Simulation summary

Compound; System; Theory; Remark; α_iso (static, electronic) [Å³]
gaseous SiMeI; name: iodo(methyl)silicon; ωB97M-V without VV10//ωB97X-D3(BJ); not checked against measurements; 12.2
gaseous NbF4; name: niobium tetrafluoride; ωB97M-V without VV10//ωB97X-D3(BJ); not checked against measurements; 5.65
gaseous MoSF3; name: trifluorosulfidomolybdenum; ωB97M-V without VV10//ωB97X-D3(BJ); not checked against measurements; 8.93
gaseous ClO2; name: chlorine dioxide; ωB97M-V without VV10//ωB97X-D3(BJ); not checked against measurements; 3.88
gaseous AlCl(OiPr); name: chloro(isopropoxo)aluminium; ωB97M-V without VV10//ωB97X-D3(BJ); not checked against measurements; 13.0
gaseous Mn(OH)2; name: dihydroxomanganese; ωB97M-V without VV10//ωB97X-D3(BJ); not checked against measurements; 5.52
gaseous GeCl; name: chlorogermylidyne radical; ωB97M-V without VV10//ωB97X-D3(BJ); not checked against measurements; 7.53
gaseous RuCl2(CO)4; name: tetracarbonyldichlororuthenium; ωB97M-V without VV10//ωB97X-D3(BJ); not checked against measurements; 18.1
gaseous GeMe(NMe2); name: (dimethylamido)(methyl)germanium; ωB97M-V without VV10//ωB97X-D3(BJ); not checked against measurements; 12.7
gaseous MoCp2(OH)2; name: bis(cyclopentadienyl)dihydroxomolybdenum; ωB97M-V without VV10//ωB97X-D3(BJ); not checked against measurements; 22.1
gaseous Ru(CO)2(NH3); name: amminedicarbonylruthenium; ωB97M-V without VV10//ωB97X-D3(BJ); not checked against measurements; 12.9
gaseous Nb(NtBu)Br3; name: tribromo(tert-butylimido)niobium; ωB97M-V without VV10//ωB97X-D3(BJ); not checked against measurements; 24.8
gaseous HfCl3; name: hafnium trichloride; ωB97M-V without VV10//ωB97X-D3(BJ); not checked against measurements; 12.6
gaseous SnH2(PMe3); name: dihydrido(trimethylphosphine)tin; ωB97M-V without VV10//ωB97X-D3(BJ); not checked against measurements; 18.0
gaseous Ph; name: phenyl radical; ωB97M-V without VV10//ωB97X-D3(BJ); not checked against measurements; 10.0
gaseous InMe2(CF3); name: dimethyl(trifluoromethyl)indium; ωB97M-V without VV10//ωB97X-D3(BJ); not checked against measurements; 11.5
gaseous CaCl; name: calcium monochloride; ωB97M-V without VV10//ωB97X-D3(BJ); not checked against measurements; 18.8
gaseous IrH2; name: iridium dihydride; ωB97M-V without VV10//ωB97X-D3(BJ); not checked against measurements; 5.78
gaseous Ge(allyl)2; name: bis(allyl)germanium; ωB97M-V without VV10//ωB97X-D3(BJ); not checked against measurements; 16.3
gaseous Ir(allyl)(CO)2; name: (allyl)dicarbonyliridium; ωB97M-V without VV10//ωB97X-D3(BJ); not checked against measurements; 15.4
gaseous SnF(OH)2; name: fluorodihydroxotin; ωB97M-V without VV10//ωB97X-D3(BJ); not checked against measurements; 7.32
gaseous Si(OH)2(OEt); name: ethoxodihydroxosilicon; ωB97M-V without VV10//ωB97X-D3(BJ); not checked against measurements; 10.2
gaseous Hf(OEt)2; name: diethoxohafnium; ωB97M-V without VV10//ωB97X-D3(BJ); not checked against measurements; 20.1
gaseous NbF2Cl3; name: trichlorodifluoroniobium; ωB97M-V without VV10//ωB97X-D3(BJ); not checked against measurements; 13.0
gaseous acac; name: the neutral radical of the acetylacetonato ligand; ωB97M-V without VV10//ωB97X-D3(BJ); not checked against measurements; 10.3
gaseous PH2(OEt); name: ethoxyphosphine; ωB97M-V without VV10//ωB97X-D3(BJ); not checked against measurements; 8.65
gaseous Ge(vinyl)4; name: tetravinylgermane; ωB97M-V without VV10//ωB97X-D3(BJ); not checked against measurements; 19.2
gaseous Ru(CO)4(PF3); name: tetracarbonyl(trifluorophosphine)ruthenium; ωB97M-V without VV10//ωB97X-D3(BJ); not checked against measurements; 17.8
gaseous CMe; name: methylcarbon; ωB97M-V without VV10//ωB97X-D3(BJ); not checked against measurements; 4.12
gaseous Si(OH)2(OEt)2; name: diethoxydihydroxysilane; ωB97M-V without VV10//ωB97X-D3(BJ); not checked against measurements; 13.1
gaseous WCl4(OH); name: tetrachloro(hydroxo)tungsten; ωB97M-V without VV10//ωB97X-D3(BJ); not checked against measurements; 16.6
gaseous GeCpMe3; name: (cyclopentadienyl)trimethylgermane; ωB97M-V without VV10//ωB97X-D3(BJ); not checked against measurements; 18.5